In₄HgTe₃ [P2/c], (010)-oriented surface, 8.7 Å film | DFT-HSE06 | workfunction: 4.7 eV
Ni2AgIn2, (0001) film, about 10 Å thick (on the ordered crystal's own axes), with Bi for the outermost In | DFT-PBEsol | workfunction: 4.0 eV
BaCu₂Al [P6₃/mmc], (10-10)-oriented surface, 11.1 Å film | optPBE-vdW | workfunction: 3.1 eV
Y₄Ga₂O [I4/mmm], (100)-oriented surface, 4.5 Å film | BEEF-vdW (remark: doubtful: the cells may differ in a second way, such as a distortion that only some of them made, so their differences needn't come from the stated change) | workfunction: 2.9 eV
Sr₂P [Fd-3m], (110)-oriented surface, 11.0 Å film | DFT-r2SCAN | workfunction: 2.7 eV
CaZnGe [P6₃/mmc], (11-20)-oriented surface, 4.2 Å film | DFT-PBEsol | workfunction: 3.4 eV
TiAuZn2, (110) film, about 9 Å thick, with Ag for the outermost Zn | DFT-HSE06 | workfunction: 4.5 eV
Y₆C₂N [C2/m], (010)-oriented surface, 5.3 Å film | DFT (LDA) | workfunction: 2.3 eV
As₂Te₃, Cl dopant on a Te site (3-fold site) in a sheet, 4.76% Cl | r2SCAN+D3(BJ) (remark: doubtful) | workfunction: 4.3 eV
La₂Pd₂Cu [Immm], (100)-oriented surface, 9.1 Å film | DFT-PBEsol | workfunction: 3.1 eV
TaMoS₄ [Pc], two-dimensional (2D) nanosheet, 1 layer | r2SCAN+SOC | workfunction: 6.1 eV
AlGeTe₃ [Cmc2₁], two-dimensional (2D) nanosheet, 2 layers | rev-vdW-DF2 | workfunction: 5.3 eV